| crystal | symmetry | theory | total (electronic + ionic) dielectric constant |
|---|---|---|---|
| GeGa$_{2}$O$_{4}$ | Ama2 | r²SCAN | 9.2 |